Computed values

r2SCAN + harmonic transition-state theory run on normal O site near the interface of an amorphous Al₂O₃ film on amorphous InGaZn₄O₇, 3.0 Å into the amorphous Al2O3 from interface 1, total charge +1, reaction: O-H → H on another O, sought towards the channel's middle (remark: one path at one site in one model; only H's modes are counted, with one too many at the saddle; no tunnelling; not checked against measurements) finished: factor by which the forward reaction is faster with hydrogen than with deuterium at 125 °C = 1.0, factor by which the forward reaction is faster with hydrogen than with deuterium at 400 °C = 1.0, reverse H/D kinetic isotope effect at 125 °C = 1.0, reverse H/D kinetic isotope effect at 400 °C = 1.0
ωB97M-V//ωB97X-D3(BJ) run on IrOF₄⁻(g) → IrOF₃⁻(g) + F(g) (remark: not checked against measurements; a ground state's spin is unsure) finished: ΔE of dissociation at 0 K = 2.94 eV
r²SCAN run on Pt at the Cu/TiN coincidence phase boundary with (111) planes facing each other and N-terminated TiN, ground-state solute site, one solute per 0.66 nm² of interface, lattice-matched at 4:3 surface cells with a 30° twist, TiN strained by -2.4% and -2.4% (remark: an idealized interface, with no sites tried inside the TiN) finished: closest Pt-Cu separation at the solute atom = 2.57 Å, QTAIM charge of the Pt solute = -0.73 e, Hirshfeld magnetic moment on the Pt solute atom = 0.00 μ_B, Voronoi volume of the Pt solute = 12.2 Å3
ωB97X-D3(BJ) run on gaseous C2H3F, name: fluoroethylene finished: ZPE = 1.208 eV, harmonic wavenumber of the lowest-frequency vibration = 490 cm-1, highest harmonic vibrational frequency = 3291 cm-1
rev-vdW-DF2 run on reaction Ti(CH3NCH2)(N(CH3)2)3* → Ti(N(CH3)2)3* + CH3NCH2* on Al-terminated γ-TiAl(110) (remark: this method missed its lab check; a lower path, on which other bonds change too, may exist) finished: transition-state energy relative to the adsorbed reactant = 0.64 eV
rev-vdW-DF2 run on CH₃C(ads) → CH₂C(ads) + H(ads) on the Ir(111) surface (remark: this method missed its lab check) finished: transition-state energy relative to the adsorbed reactant = 0.93 eV
RPBE on PBEsol geometries run on Ti (P6₃/mmc, No. 194), Ga_Ti at an edge ⟨a⟩ dislocation with a prismatic glide plane, Burgers vector b = 1/3⟨11-20⟩, dislocation line ∥ [0001], glide plane (11̄00), defect spacing along the line 9.2 Å (remark: the same calculation in r2SCAN missed its lab check in other metals) finished: defect–dislocation binding energy, positive for attraction = 0.37 eV
ωB97M-V//r2SCAN+rVV10 run on AlN(101̄0) fully covered by NH₂ on the top Al sites and H on the top N sites, one per site, reaction N-AlMe2* + N2H4 → N-AlMe(NHNH2)* + CH4 (co-reactant's ligand exchange; following N-H* + AlMe3 → N-AlMe2* + CH4; the grafted Al is bonded to one N and one NH2 of the surface), in-plane supercell area 0.93 nm² (remark: r2SCAN+rVV10 missed its lab check on barriers; a higher saddle may lie on the way; the saddle covers only part of the step) finished: E_a from the adsorbed state = 2.30 eV, apparent barrier referenced to separated reactants = 1.78 eV, energy barrier of the reverse surface reaction, from adsorbed products = 2.44 eV, overall energy barrier including desorption (largest rise from any state to a later one) = 2.30 eV
r2SCAN on HSE06 geometries run on monoclinic HfO₂, V(O), charge -1, spin 1/2, on the O site with 4 Hf at a mean 2.20 Å, about C1 symmetry, nucleus: Hf with 6 O at 2.05 to 2.25 Å, 3.39 Å from the atom with the most spin (remark: hardly checked against measurements for such a metal; the orbital term is left out, and may be large; the isotropic part lacks core polarization) finished: ¹⁷⁷Hf Fermi contact hyperfine interaction = 52.6 MHz, ¹⁷⁷Hf dipolar HFC A_dip (A∥ = A_iso + 2A_dip) = 4.30 MHz
one-shot HSE06 on r2SCAN+rVV10 orbitals and geometries run on a free-standing (011) film of 8 cation layers cut from polar orthorhombic (Pca21) Hf0.5Zr0.5O2, polar axis c, Hf and Zr in alternate planes, with 1 × (OH⁻ added on the positive face and H⁺ added on the negative face) per 37 Å² cell (remark: not checked against measurements; sensitive to the arrangement of H; the k-mesh can miss a band edge) finished: E_vac − E_CBM(bulk) at the positive polar face = 2.35 eV, E_vac − E_CBM(bulk) at the negative polar face = 1.10 eV
PBEsol (partly with r2SCAN force constants) + T-matrix and Boltzmann transport run on Si, Znᵢ, 1 × 10²⁰ cm⁻³ defects in the +1 charge state, 1 unpaired electron each, excluding scattering by free carriers (remark: the same calculation in r2SCAN missed its lab check on dopants that give free carriers; leaves out scattering by the defect's spin or reorientation) finished: lattice contribution to thermal conductivity at 300 K including boundary scattering with L_b = 20 nm = 11.5 W/m·K, lattice contribution to thermal conductivity at 300 K including boundary scattering with L_b = 100 nm = 20.8 W/m·K, lattice contribution to thermal conductivity at 300 K including boundary scattering with L_b = 1000 nm = 32.3 W/m·K
transition-state theory on PBEsol with r2SCAN+rVV10's prefactor run on a single Pd adatom on one layer of pseudomorphic Pd on W(110) (remark: not checked against measurements; the added element's arrangement is assumed) finished: hopping rate per path in the easiest direction at 25 °C = 2.4e+06 s⁻¹, hopping rate per path in the easiest direction at 100 °C = 3.5e+07 s⁻¹, hopping rate per path in the easiest direction at 250 °C = 7.6e+08 s⁻¹, hopping rate per path in the easiest direction at 400 °C = 4.2e+09 s⁻¹